Simulation summary

r2SCAN meta-GGA run on YNi8In3 (space group R3m) finished: mean Bader charge on yttrium atoms = 1.59 e, mean Bader charge on nickel atoms = -0.37 e, mean Bader charge on indium atoms = 0.45 e
r2SCAN+U run on Ba2CrSnO6 (space group I4/mmm) finished: V/N = 13.1 Å3/atom
r2SCAN meta-GGA run on La4Au2In5 (space group P2/m) finished: resistivity × MFP, worst axis = 29.9 ×10⁻¹⁶ Ω m²
r2SCAN meta-GGA run on YCm5N6 (space group C2/m) finished: yttrium 4d occupation number per atom = 1.4, centre of gravity of the occupied Y 4d states with respect to the Fermi energy = -2.77 eV, per-atom curium 6d orbital population (occupied states) = 1.5, centre of gravity of the filled curium 6d states with respect to the Fermi energy = -2.89 eV, per-atom curium 5f orbital population (occupied states) = 7.1, centre of gravity of the filled curium 5f states with respect to the Fermi energy = -2.72 eV
r2SCAN+rVV10 run on Ag4AuTe5 (space group I4/m) finished: bulk modulus K = 64 GPa
r2SCAN+U run on Mn3ReO6 (space group P1) finished: average QTAIM atomic volume of Mn = 9.8 Å3, average QTAIM atomic volume of Re = 9.4 Å3, average QTAIM atomic volume of O = 11.9 Å3
r2SCAN meta-GGA run on Rb2TcO4 (space group Pnma) finished: saturation magnetic polarisation Js = 0.083 T
r2SCAN meta-GGA run on YbAgSb (space group Pnma) finished: centre of gravity of the occupied Sb 5s states with respect to the Fermi energy = -10.27 eV, antimony 5p occupation number per atom = 3.9, centre of gravity of the occupied Sb 5p states with respect to the Fermi energy = -3.29 eV
r2SCAN meta-GGA run on In3O3N (space group R-3m) finished: me* = 0.16 m_e
r2SCAN meta-GGA run on BaRh2Ga2 (space group Fddd) finished: EFG tensor eigenvalue Vzz for Ga = 12.0 ×10²¹ V/m², asymmetry parameter η of the Ga EFG tensor = 0.79, absolute value of eQV_zz/h at the gallium nucleus = 49.5 MHz, highest Ga NQR frequency = 27.2 MHz
r2SCAN meta-GGA run on Hf2TaIr (space group P4/mmm) finished: V/N = 18.5 Å3/atom
r2SCAN+rVV10 run on InAsSe3 (space group C2/m) finished: bulk modulus K = 20 GPa
r2SCAN meta-GGA run on MnNiZn2 (space group Fm-3m) finished: unscreened intraband plasma energy = 6.56 eV, first (lowest) plasmon energy = 13.94 eV, plasmonic figure of merit −ε′/ε″ at 633 nm = 0.34, solar absorptance of an opaque sample = 40 %, visible light transmittance of a 10 nm film = 38 %, avg. Im ε_inter for λ from 800 to 2500 nm = 8.5
r2SCAN+rVV10 run on Rb6CaBr8 (space group R-3) finished: conduction-band density-of-states effective mass = 0.40 m_e, effective conduction band density of states (300 K) = 6.2e+18 cm⁻³, energy separation to the next conduction band = 1.13 eV, hole eff. mass = 15 m_e, density-of-states mass md* for holes = 21 m_e, effective valence band density of states (300 K) = 2.4e+21 cm⁻³
r2SCAN meta-GGA run on La3Al2Sn4 (space group C2/m) finished: V/N = 27.6 Å3/atom
r2SCAN meta-GGA run on AgAu4Zn10 (space group R-3m) finished: first-neighbor distance r(Au–Zn) = 2.60 angstrom, first-neighbor distance r(Ag–Zn) = 2.61 angstrom
r2SCAN meta-GGA run on VPd5Ag2 (space group I4/mmm) finished: bulk modulus K = 157 GPa
r2SCAN meta-GGA run on Ca2YPt3 (space group Cmmm) finished: DOS at the Fermi level (SOC included) = 0.37 per eV per atom, cohesive energy with SOC = 4.97 eV atom⁻¹
r2SCAN+U+rVV10 run on KTi2Br6 (space group C2/m) finished: EFG tensor eigenvalue Vzz for K = -1.32 ×10²¹ V/m², asymmetry parameter η of the K EFG tensor = 0.21, absolute value of eQV_zz/h at the potassium nucleus = 1.93 MHz, highest K NQR frequency = 0.970 MHz, EFG tensor eigenvalue Vzz for Ti = 4.99 ×10²¹ V/m², asymmetry parameter η of the Ti EFG tensor = 0.65
r2SCAN meta-GGA run on MnCoAs (space group Pnma) finished: average QTAIM atomic volume of Mn = 11.1 Å3, average QTAIM atomic volume of Co = 11.6 Å3, average QTAIM atomic volume of As = 17.1 Å3
r2SCAN meta-GGA run on Hf2MoAl (space group P4/mmm) (remark: metallic, and in good metals electrons carry most of the heat) finished: K/μ = 2.07, longitudinal speed of sound = 4.58 km s⁻¹, transverse sound velocity = 2.48 km s⁻¹, mean sound velocity vm = 2.77 km s⁻¹, Debye temp. = 311 K, minimum lattice thermal conductivity κ_min = 0.76 W/m·K
r2SCAN meta-GGA run on CuMnNbS4 (space group Imma) finished: V/N = 18.4 Å3/atom
r2SCAN+rVV10 run on La2SnBi4 (space group I4/mmm) finished: DOS at the Fermi level (SOC included) = 0.58 per eV per atom
r2SCAN meta-GGA run on HfZr2Rh (space group P4/mmm) finished: average QTAIM atomic volume of Hf = 23.5 Å3, average QTAIM atomic volume of Zr = 16.8 Å3, average QTAIM atomic volume of Rh = 23.0 Å3